{"formula": "adsorbed F atom on the bare (100) surface of copper", "case": "surface concentration 0.99E14 cm-2", "xc": "r2SCAN+rVV10", "net Bader charge of the adsorbate [e]": -0.72, "adsorbate-induced work function change [eV]": 0.26, "absolute value of the Hirshfeld magnetic moment on the adsorbate [μB]": 0.00}
{"formula": "Ru(cyclo[CCHCHCHCH])Cp adsorbed on Ru(10-15)", "xc": "rev-vdW-DF2", "net Bader charge of the adsorbate [e]": -0.62, "ΔΦ upon adsorption (1 adsorbate per 1.69 nm²) [eV]": -0.62, "ω_max of the adsorbate (harmonic) [cm-1]": 3120}
{"formula": "atomic F adsorbed on α-cristobalite SiO2(101) with 2.4 OSiMe3 and 2.4 OH per nm²", "case": "surface concentration 0.61E14 cm-2", "xc": "r2SCAN+rVV10", "remark": "distant slab atoms move, so it may depend on the cell's size; one of several forms of this termination; at best metastable, as a reacted form is lower in r2SCAN+rVV10", "net Bader charge of the adsorbate [e]": -0.86, "adsorption-induced vacuum level shift [eV]": -0.33, "absolute value of the Hirshfeld magnetic moment on the adsorbate [μB]": 0.03}
{"formula": "CHCHN adsorbed on Si-terminated NiSi2(111)", "xc": "rev-vdW-DF2", "net Bader charge of the adsorbate [e]": -1.78, "ΔΦ upon adsorption (1 adsorbate per 1.15 nm²) [eV]": -0.13, "ω_max of the adsorbate (harmonic) [cm-1]": 3077}
{"formula": "HF/α-Al2O3(0001) adsorption system, fluorinated surface with 15.3 bridging fluorine atoms/nm²", "case": "undissociated, 0.73 molecules/nm²", "xc": "r2SCAN+rVV10", "net Bader charge of the adsorbate [e]": -0.01, "adsorption-induced vacuum level shift [eV]": 0.45}
{"formula": "SiH2(NMe2)2 adsorbed on bare TiN(100)", "case": "undissociated, 0.86 molecules/nm²", "xc": "r2SCAN+rVV10", "net Bader charge of the adsorbate [e]": 0.10, "adsorbate-induced work function change [eV]": -0.36}
{"formula": "Al(CH3CH(CH2)CH3)Cp adsorbed on Al-terminated RuAl(100)", "xc": "rev-vdW-DF2", "net Bader charge of the adsorbate [e]": -1.11, "ΔΦ upon adsorption (1 adsorbate per 1.61 nm²) [eV]": -0.04, "ω_max of the adsorbate (harmonic) [cm-1]": 3072}
{"formula": "Co(PF3)3 on Al/Co-terminated CoAl(110)", "xc": "rev-vdW-DF2", "remark": "some starts fell apart, so it may be short-lived", "net Bader charge of the adsorbate [e]": -1.05, "ΔΦ upon adsorption (1 adsorbate per 1.6 nm²) [eV]": 0.38, "ω_max of the adsorbate (harmonic) [cm-1]": 848}
{"formula": "Al(CH3)2 adsorbed on Al/Ni-terminated NiAl(110) precovered with 6.4 CH per nm²", "case": "0.94 nm² cell", "xc": "rev-vdW-DF2", "remark": "the layer has a lower arrangement that the search missed", "net Bader charge of the adsorbate [e]": 0.63, "change in work function due to adsorption [eV]": 0.08, "ω_max of the adsorbate (harmonic) [cm-1]": 2999}
{"formula": "N(CH3)2 on Mo/N-terminated β-Mo2N(001)", "xc": "rev-vdW-DF2", "net Bader charge of the adsorbate [e]": -0.51, "ΔΦ upon adsorption (1 adsorbate per 1.08 nm²) [eV]": -0.32, "ω_max of the adsorbate (harmonic) [cm-1]": 3025}
{"formula": "HF adsorbed on diamond(100)-(2×1), with one H on each dimer atom", "case": "coverage 0.99 per nm², intact", "xc": "r2SCAN+rVV10", "net Bader charge of the adsorbate [e]": -0.03, "adsorption-induced vacuum level shift [eV]": 0.54}
{"formula": "SiCl2 on the 2×1 reconstructed Si(100) surface terminated by one Cl per dimer atom", "case": "undissociated, 0.85 molecules/nm²", "xc": "r2SCAN+rVV10", "remark": "at best metastable, as a reacted form is lower in r2SCAN+rVV10", "net Bader charge of the adsorbate [e]": -0.01, "adsorption-induced vacuum level shift [eV]": 0.30}